Computed values

When the reaction Hf* + 4 F* + 2 Ga(NMe2)3(g) → Hf vacancy + HfF2(NMe2)2(g) + 2 GaF(NMe2)2(g) at a top Hf atom (originally bonded to already come out onto the surface, 6.3 Å from its site, and has 6 F) on F-covered monoclinic HfO2(-111), 18.3 F atoms/nm² (in a rebuilt form of the surface, 1.31 nm² cell) is calculated with RPBE//r2SCAN+rVV10 (remark: r2SCAN+rVV10 missed its lab check on which materials etch; the surface has many rebuilt forms, and lower ones may exist; the surface is metastable, as it has a lower form), the overall reaction energy per removed atom is 1.65 eV.
When the reaction Ga* + 3 F* + 2 H2O(g) → Ga vacancy + GaF(OH)2(g) + 2 HF(g) at a top Ga atom (originally bonded to 3 F and 2 O) on β-Ga2O3(010) slab with a fluorinated surface holding 11.6 F per nm² (1.37 nm² cell) is calculated with ωB97M-V//r2SCAN+rVV10 (remark: r2SCAN+rVV10 missed its lab check on which materials etch; the surface is metastable, as it has a lower form), the overall reaction energy per removed atom is 5.27 eV.
When the reaction Co* + 2 Cl* + Hacac(g) → CoCl(acac)(g) + HCl(g) at the added Co atom (originally bonded to 4 Cl) on CoCl2(10-14) plus one CoCl2 unit (1.49 nm² cell) is calculated with r2SCAN+rVV10 (remark: this method missed its lab check on which materials etch), the overall reaction energy per removed atom is 1.02 eV.
We ran ωB97M-V//r2SCAN+rVV10 on the reaction Zr* + 4 F* + Si(CH3)3(OCH3)(g) → Zr vacancy + ZrF3(OCH3)(g) + SiF(CH3)3(g) at a top Zr atom (originally bonded to 6 F) on (100)-oriented β-ZrF4 surface (1.54 nm² cell) (remark: r2SCAN+rVV10 missed its lab check on which materials etch) and found that its overall reaction energy per removed atom is 3.33 eV.
When the reaction Al* + 3 F* + C2H6(g) → Al vacancy + AlF2(C2H5)(g) + HF(g) at a top Al atom (originally bonded to 4 F and 2 O) on AlOF in the amorphous phase (in a rebuilt form of the surface, 1.39 nm² cell) is calculated with RPBE//r2SCAN+rVV10 (remark: r2SCAN+rVV10 missed its lab check on which materials etch; one site of one small amorphous model), the overall reaction energy per removed atom is 4.79 eV.
We ran rev-vdW-DF2//r2SCAN+rVV10 on the reaction Cu* + 2 Cl* + 2 THF(g) → Cu vacancy + CuCl2(THF)2(g) at a top Cu atom (originally bonded to 4 Cl) on CuCl2(001) (1.67 nm² cell) (remark: not checked against measurements; a lower magnetic state may exist; its electronic state is in doubt) and found that its overall reaction energy per removed atom is 1.57 eV.
When the reaction La* + 3 F* + 2 C2H6(g) → La vacancy + LaF(C2H5)2(g) + 2 HF(g) at a top La atom (originally bonded to 9 F) on LaF3(0001) (1.33 nm² cell) is calculated with RPBE//r2SCAN+rVV10 (remark: r2SCAN+rVV10 missed its lab check on which materials etch), the overall reaction energy per removed atom is 8.67 eV.
When the reaction Zn* + 2 F* + TMEDA(g) → Zn vacancy + ZnF2(TMEDA)(g) (TMEDA = tetramethylethylenediamine) at a top Zn atom (originally bonded to 5 F) on ZnF2(110) (1.65 nm² cell) is calculated with rev-vdW-DF2//r2SCAN+rVV10 (remark: not checked against measurements), the overall reaction energy per removed atom is 1.46 eV.
When the reaction Al* + 3 F* + 2 HBr(g) → Al vacancy + AlFBr2(g) + 2 HF(g) at a top Al atom (originally bonded to 3 O and 3 F) on (0001) surface of fluorinated α-Al2O3, 15.3 F atoms/nm² (1.37 nm² cell) is calculated with rev-vdW-DF2//r2SCAN+rVV10 (remark: r2SCAN+rVV10 missed its lab check on which materials etch), the overall reaction energy per removed atom is 4.50 eV.
We ran rev-vdW-DF2//r2SCAN+rVV10 on the etch reaction GaF3(s) + 3 Hhfac(g) → Ga(hfac)3(g) + 3 HF(g) of crystalline GaF3 in R-3c (remark: only r2SCAN+rVV10 has a lab check's verdict) and found that its overall reaction energy per removed atom is 1.02 eV.
We ran RPBE//r2SCAN+rVV10 on the reaction Hf* + 4 F* + 4 Al(CH3)3(g) → Hf vacancy + Hf(CH3)4(g) + 4 AlF(CH3)2(g) at a top Hf atom (originally bonded to 6 F) on HfF4(100) (1.52 nm² cell) (remark: r2SCAN+rVV10 missed its lab check on which materials etch) and found that its overall reaction energy per removed atom is 2.12 eV.
When the reaction Al* + 3 F* + 3 Zn(C2H5)2(g) → Al vacancy + Al(C2H5)3(g) + 3 ZnF(C2H5)(g) at a top Al atom (originally bonded to 5 F) on five-coordinate site of α-AlF3(01-12) (1.92 nm² cell) is calculated with r2SCAN+rVV10 (remark: this method missed its lab check on which materials etch), the overall reaction energy per removed atom is 8.01 eV.
We ran RPBE//r2SCAN+rVV10 on the etch reaction YF3(s) + H2(g) → YHF2(g) + HF(g) of crystalline YF3 in Pnma (remark: only r2SCAN+rVV10 has a lab check's verdict) and found that its overall reaction energy per removed atom is 4.90 eV.
When the reaction Hf* + 4 Cl* + 3 Hacac(g) → Hf vacancy + HfCl(acac)3(g) + 3 HCl(g) at a top Hf atom (originally bonded to 4 O and 3 Cl) on chlorinated monoclinic HfO2(-111), with 9.2 Cl per nm² (1.31 nm² cell) is calculated with r2SCAN+rVV10 (remark: this method missed its lab check on which materials etch; includes the strain of a crowded layer; may include a rearrangement of the surface), the overall reaction energy per removed atom is 0.61 eV.
We ran ωB97M-V//r2SCAN+rVV10 on the reaction Sc* + 3 F* + Zn(C2H5)2(g) → Sc vacancy + ScF2(C2H5)(g) + ZnF(C2H5)(g) at a top Sc atom (originally bonded to 5 F) on five-coordinate site of ScF3(100) (1.62 nm² cell) (remark: r2SCAN+rVV10 missed its lab check on which materials etch; the vacancy's form may be peculiar to r2SCAN+rVV10) and found that its overall reaction energy per removed atom is 6.75 eV.
When the reaction Mg* + 2 Cl* + Hacnac(g) → Mg vacancy + MgCl(acnac)(g) + HCl(g) (acnac = 4-iminopent-2-en-2-olate) at a top Mg atom (originally bonded to 5 Cl) on MgCl2(10-14) (1.56 nm² cell) is calculated with rev-vdW-DF2//r2SCAN+rVV10 (remark: r2SCAN+rVV10 missed its lab check on which materials etch), the overall reaction energy per removed atom is 2.65 eV.
When the etch reaction NiCl2(s) + NH3(g) → NiCl(NH2)(g) + HCl(g) of crystalline NiCl2 in R-3m is calculated with RPBE//r2SCAN+rVV10 (remark: only r2SCAN+rVV10 has a lab check's verdict), the overall reaction energy per removed atom is 1.80 eV.
We ran HSE06-D3(BJ)//r2SCAN+rVV10 on the reaction Hf* + 4 F* + 2 Si(CH3)3(OCH3)(g) → Hf vacancy + HfF2(OCH3)2(g) + 2 SiF(CH3)3(g) at a top Hf atom (originally bonded to 6 F) on HfF4 in the amorphous phase (1.39 nm² cell) (remark: r2SCAN+rVV10 missed its lab check on which materials etch; one site of one small amorphous model) and found that its overall reaction energy per removed atom is 2.42 eV.
We ran HSE06-D3(BJ)//r2SCAN+rVV10 on the etch reaction InF3(s) + Hhfac(g) → InF2(hfac)(g) + HF(g) of crystalline InF3 in R-3c (remark: only r2SCAN+rVV10 has a lab check's verdict) and found that its overall reaction energy per removed atom is 2.53 eV.
When the reaction Mg* + 2 F* + 2 SiBr4(g) → Mg vacancy + MgBr2(g) + 2 SiFBr3(g) at a top Mg atom (originally bonded to 5 F) on MgF2(110) (1.58 nm² cell) is calculated with rev-vdW-DF2//r2SCAN+rVV10 (remark: r2SCAN+rVV10 missed its lab check on which materials etch), the overall reaction energy per removed atom is 4.03 eV.
When the etch reaction Ru(s) + Hacac(g) → Ru(acac)(g) + 0.5 H2(g) of crystalline Ru in P63/mmc is calculated with r2SCAN+rVV10 (remark: another spin state is close in energy), the overall reaction energy per removed atom is 5.21 eV.
When the etch reaction LiF(s) + CH3OH(g) → Li(OCH3)(g) + HF(g) of crystalline LiF in Fm-3m is calculated with r2SCAN+rVV10, the overall reaction energy per removed atom is 3.74 eV.
When the etch reaction PdCl2(s) + PMe3(g) → PdCl2(PMe3)(g) of crystalline PdCl2 in Pnnm is calculated with rev-vdW-DF2//r2SCAN+rVV10 (remark: only r2SCAN+rVV10 has a lab check's verdict), the overall reaction energy per removed atom is -0.39 eV.
When the etch reaction MgO(s) + 2 H(Me2amd)(g) → Mg(Me2amd)2(g) + H2O(g) (Me2amd = N,N'-dimethylacetamidinate) of bulk MgO in Fm-3m is calculated with rev-vdW-DF2//r2SCAN+rVV10 (remark: only r2SCAN+rVV10 has a lab check's verdict), the overall reaction energy per removed atom is 1.85 eV.
We ran rev-vdW-DF2//r2SCAN+rVV10 on the reaction Zn* + 2 F* + 2 H2(g) → Zn vacancy + ZnH2(g) + 2 HF(g) at a top Zn atom (originally bonded to 4 F and 1 O) on fluorinated ZnO(10-10) in the wurtzite structure, 11.9×10¹⁴ F/cm² (1.34 nm² cell) (remark: r2SCAN+rVV10 missed its lab check on which materials etch; the surface is metastable, as it has a lower form) and found that its overall reaction energy per removed atom is 3.20 eV.
We ran RPBE//r2SCAN+rVV10 on the etch reaction SnF4(s) + 3 CH3SH(g) → SnF(SCH3)3(g) + 3 HF(g) of crystalline SnF4 in I4/mmm (remark: only r2SCAN+rVV10 has a lab check's verdict) and found that its overall reaction energy per removed atom is -0.14 eV.